Calculated properties

Calculations on RuO₄/a-SiO₂ (dried surface, strained exposed Si, 1.4 free OH nm⁻²) (not dissociated, surface concentration 0.69E14 cm-2) with RPA+rSE@PBEsol//r2SCAN+rVV10 (remark: not checked against measurements; one small patch, and a learned potential made the glass; the surface is metastable, as it has a lower form) yield an adsorption energy (negative if bound) of -1.02 eV. With ωB97M-V//r2SCAN+rVV10, we obtain for MoO₂Cl₂ precursor or reactant on an unpassivated α-MoO₃(010) surface (not dissociated, surface concentration 0.77E14 cm-2) (remark: not checked against measurements) an adsorption energy (negative if bound) of -0.50 eV. Calculations on Si(nPr)Cl3 adsorbed on Si(100)-(2×1), with one Cl on each dimer atom (coverage 0.85 per nm², intact) with r2SCAN+rVV10 (remark: not checked against measurements) yield an adsorption energy (negative if bound) of -0.41 eV. Calculations on BH₂F on Ru(0001) with rev-vdW-DF2 (remark: this method missed its lab check; a bond is so stretched that an adsorbate may be little more than its pieces) yield an adsorption energy E_ads (negative = bound) of -2.20 eV and a formation energy E_f with respect to gaseous BH₃, HF and H₂ of -3.63 eV. With r2SCAN+rVV10, we obtain for atomic F adsorbed on bare amorphous Al₂O₃ (coverage of 0.90 nm⁻²) (remark: not checked against measurements; one small patch, and a learned potential made the glass; a bond of the surface opens) an adsorption energy (negative if bound) of -3.33 eV and an adsorption energy relative to ½ F₂ of -2.47 eV. With r2SCAN+rVV10, we obtain for a freestanding MoS₂ monolayer with adsorbed HfI₄ (not dissociated, surface concentration 0.72E14 cm-2) (remark: not checked against measurements) an adsorption energy (negative if bound) of -0.56 eV. Calculations on β-phase Si₃N₄(101̄0) with 4.5 NH₂ and 4.5 NH per square nanometre and HF adsorbed on it (not dissociated, surface concentration 0.76E14 cm-2) with rev-vdW-DF2//r2SCAN+rVV10 (remark: not checked against measurements) yield an adsorption energy (negative if bound) of -0.83 eV. With ωB97M-V//r2SCAN+rVV10, we obtain for AlMe3 adsorbed on fluorinated wurtzite ZnO(0001), with 5.6 bridging F per nm² (not dissociated, surface concentration 0.92E14 cm-2) (remark: not checked against measurements; the slab has an unscreened polarization field; counts from the monomer, though the vapour can be largely dimers; at best metastable, as a reacted form is lower in r2SCAN+rVV10; a bond of the surface opens) an adsorption energy (negative if bound) of -1.89 eV.